At the PBEsol level, MgSc2Se4 (I-4, No. 82) shows an elastic tensor component C13 of 19.60 GPa, an elastic tensor component C33 of 29.75 GPa, an elastic tensor component C44 of 11.52 GPa, a polycrystalline Poisson's ratio ν (Hill average) of 0.344, a polycrystalline longitudinal sound velocity of 3.021 km s⁻¹ and a transverse acoustic velocity vT in polycrystalline form of 1.472 km s⁻¹. At the HSE12s level, MgAg2TiSe4 (I-4, No. 82) shows an elastic tensor component C13 of 42.51 GPa, an elastic tensor component C33 of 57.04 GPa, an elastic tensor component C44 of 14.73 GPa, a polycrystalline Poisson's ratio ν (Hill average) of 0.384, a polycrystalline longitudinal sound velocity of 3.673 km s⁻¹ and a transverse acoustic velocity vT in polycrystalline form of 1.592 km s⁻¹. According to r2SCAN, InGaAl5Sb7 (R3m, No. 160) has an elastic tensor component C13 of 27.12 GPa, an elastic tensor component C33 of 106.9 GPa, an elastic tensor component C44 of 27.36 GPa, a polycrystalline Poisson's ratio ν (Hill average) of 0.257, a calculated Vickers hardness (empirical relation) of 4.679 GPa and a polycrystalline longitudinal sound velocity of 4.533 km s⁻¹. According to PBEsol, MnPdP (P-62m, No. 189) (remark: not the ground state) has an elastic tensor component C13 of 75.06 GPa, an elastic tensor component C33 of 157.1 GPa, an elastic tensor component C44 of 60.91 GPa, a maximum atom-resolved spin moment of 2.902 Bohr magnetons, a polycrystalline Poisson's ratio ν (Hill average) of 0.349 and a polycrystalline longitudinal sound velocity of 4.624 km s⁻¹. According to r2SCAN, Ca2CN2H2 (P-3m1, No. 164) (lattice parameters set to Sr2CN2H2 values) has an elastic tensor component C13 of 11.46 GPa, an elastic tensor component C33 of 56.11 GPa, an elastic tensor component C44 of 19.14 GPa, a polycrystalline Poisson's ratio ν (Hill average) of 0.177, a polycrystalline longitudinal sound velocity of 5.377 km s⁻¹ and a transverse acoustic velocity vT in polycrystalline form of 3.368 km s⁻¹. At the r2SCAN level, Bi2InGaC2O2 (P3m1, No. 156) (lattice parameters set to Y2InGaC2O2 values) shows an elastic tensor component C13 of 152.7 GPa, an elastic tensor component C33 of 272.4 GPa, an elastic tensor component C44 of 29.65 GPa, a polycrystalline Poisson's ratio ν (Hill average) of 0.398, a polycrystalline longitudinal sound velocity of 5.075 km s⁻¹ and a transverse acoustic velocity vT in polycrystalline form of 2.090 km s⁻¹. According to PBEsol, ZnTiN2 (I-42d, No. 122) has an elastic tensor component C13 of 150.3 GPa, an elastic tensor component C33 of 228.7 GPa, an elastic tensor component C44 of 80.13 GPa, a polycrystalline Poisson's ratio ν (Hill average) of 0.349, a polycrystalline longitudinal sound velocity of 7.080 km s⁻¹ and a transverse acoustic velocity vT in polycrystalline form of 3.411 km s⁻¹. At the r2SCAN level, InAlB2As4 (I-42m, No. 121) shows an elastic tensor component C13 of 59.16 GPa, an elastic tensor component C33 of 182.6 GPa, an elastic tensor component C44 of 69.55 GPa, a polycrystalline Poisson's ratio ν (Hill average) of 0.232, a calculated Vickers hardness (empirical relation) of 8.890 GPa and a polycrystalline longitudinal sound velocity of 5.804 km s⁻¹.